{"formula": "Ti2In3", "sg": "P4/m", "xc": "r2SCAN meta-GGA", "D(E) averaged from about 0.4 eV below to about 0.4 eV above EF [states/eV per atom]": 0.602}